DFT results

We ran PBEsol+D3(BJ) on a neutral H interstitial in LiIO3 [P3] (30-atom cell, from the pure elements) (remark: doubtful: it includes the strain energy of another functional's geometry) and found that its ΔE<sub>f</sub> is 0.1 eV. When a neutral nitrogen monovacancy (V<sub>N</sub>) (next to 3 Hf and 3 Sc) in Sc<sub>2</sub>InHf<sub>2</sub>N<sub>5</sub> [C2/m, #12] (30-atom cell, from the pure elements) is calculated with DFT-HSE06 (remark: doubtful: it includes the strain energy of another functional's geometry), the ΔE<sub>f</sub> is 4.4 eV. When a ruthenium atom occupying an indium lattice site (Ru<sub>In</sub>) in rock-salt InSe [Fm-3m, #225] (1 in 16) is calculated with PET-OMat-S (machine-learned potential), the energy of substitution is 0.9 eV. When a sulfur-for-phosphorus substitution (SP) in cubic RbK2P [Fm-3m, no. 225] (1 in every 8 substituted) is calculated with DD-r2SCANH, the theoretical maximum gap around the Fermi energy is 1.316 eV and the maximum local spin moment is 0.011 Bohr magnetons.